DFT results

α-cristobalite SiO$_2$(101) surface with 4.9 single silanol groups per nm², band of the C-C stretch of CH bonded to two C and Hf (mixed with the rock of CH3 bonded to N; the lower in wavenumber of 2 such; one mode per cell) at the reacting site before the step O-Hf(C5H5)(NMe2)2* → O-HfH(C5H5)(NMe2)* + MeN=CH2 (earlier: HfCp(NMe2)3 binds at O-H and loses NMe2 as HNMe2), computational cell 1.6 nm² in area by r2SCAN+rVV10 -> mean length of the stretching bonds 1.416 Å, Cartesian force constant between the bond's two atoms (along the bond) 29.0 eV/Å², share of the named motion in the band 57 %
hydroxylated (001)-oriented monoclinic HfO$_2$ surface with 7.6 × 10¹⁴ bridging OH/cm², band of the O-H stretch of OH bonded to two Hf (2 modes per cell) at the reacting site after the step O-H* + O-HfCl3* → (O)2HfCl2* + HCl (earlier: HfCl4 binds at O-H and loses Cl as HCl; one surface proton had also moved), computational cell 1.1 nm² in area by r2SCAN+rVV10 (remark: the product may have lower forms) -> mean length of the stretching bonds 0.960 Å, Cartesian force constant between the bond's two atoms (along the bond) 49.7 eV/Å²
zinc-blende ZnS(110), with one H2S for each top Zn, a third of them split into SH and H, band of the S-H stretch of SH bonded to Hf and Zn (2 modes per cell) at the reacting site after the step S-H* + HfCl4 → S-HfCl3* + HCl, 1.2 nm² cell by DFT (PBEsol) (remark: the product may have lower forms) -> mean length of the stretching bonds 1.356 Å
amorphous InGaZnO4 with 6.9 OH per nm², band of the Si-O stretch of O bonded to Ga and Si (one mode per cell) at the reacting site before the step O-SiH2(NEt2)* + H2O → O-SiH2(OH)* + HNEt2 (earlier: SiH2(NEt2)2 binds at O-H and loses NEt2 as HNEt2), 1.2 nm² cell by r2SCAN+rVV10 (remark: one small patch, and a learned potential made the glass) -> mean length of the stretching bonds 1.621 Å, Cartesian force constant between the bond's two atoms (along the bond) 27.9 eV/Å², share of the named motion in the band 58 %
Si(100)-(2×1):H with one H bonded to each Si of every dimer, band of the antisymmetric C-H stretch of CH3 bonded to C (12 modes per cell) at the reacting site after the step Si-H* + Hf(NEt2)4 → Si-Hf(NEt2)3* + HNEt2, computational cell 1.2 nm² in area by DFT (PBEsol) (remark: the product may have lower forms) -> mean length of the stretching bonds 1.103 Å
adsorbate-free Ir(111), band of the antisymmetric C-H stretch of CH2 bonded to C and Ir (one mode per cell) at the reacting site before the step ZnEt* → Zn* + Et* (earlier: ZnEt2 dissociates at its bond to Et), computational cell 1.0 nm² in area by rev-vdW-DF2 -> mean length of the stretching bonds 1.103 Å
β-Si$_3$N$_4$(0001) with surface densities of 6.0 nm⁻² for NH$_2$ and 6.0 nm⁻² for NH, band of the antisymmetric N-H stretch of weakly hydrogen-bonded NH2 bonded to Si (2 modes per cell) at the reacting site after the step N-MoF5* + NH3 → N-MoF4(NH2)* + HF (earlier: MoF6 binds at N-H and loses F as HF; one surface proton had also moved), computational cell 1.5 nm² in area by r2SCAN+rVV10 (remark: the product may have lower forms) -> mean length of the stretching bonds 1.011 Å, Cartesian force constant between the bond's two atoms (along the bond) 42.0 eV/Å², hydrogen-bond length from H to N 2.33 Å
clean Ge(100)-p(2×2) with buckled dimers, band of the C-H stretch of CH3 bonded to C (one mode per cell) at the reacting site after the step Hf(NEtMe)4 → Hf(NEtMe)3* + NEtMe*, computational cell 1.3 nm² in area by rev-vdW-DF2 (remark: the product may have lower forms) -> mean length of the stretching bonds 1.103 Å
bare Ru(0001), band of the antisymmetric Mo-Cl stretch of Cl bonded to Mo and Ru (one mode per cell) at the reacting site after the step MoCl4* → MoCl3* + Cl* (earlier: MoCl5 dissociates at its bond to Cl), 1.0 nm² cell by rev-vdW-DF2 (remark: the product may have lower forms) -> mean length of the stretching bonds 2.373 Å
bare Mo(110), band of the symmetric Mo-C stretch of CH3 bonded to three Mo (one mode per cell) at the reacting site after the step OMe* → O* + CH3* (earlier: OMe is adsorbed alone), 1.1 nm² cell by DFT (PBEsol) (remark: the product may have lower forms) -> mean length of the stretching bonds 2.321 Å